formula  symmetry  theory  electron occupation of the 5d subshell per praseodymium atom  electron occupation of the 5d subshell per thulium atom  electron occupation of the 4p subshell per selenium atom  centroid of the occupied Se 4p PDOS (E_VBM = 0) [eV]
TmPr2Na3Se6  C2/m  r2SCAN+rVV10  1.8  1.8  4.9  -1.53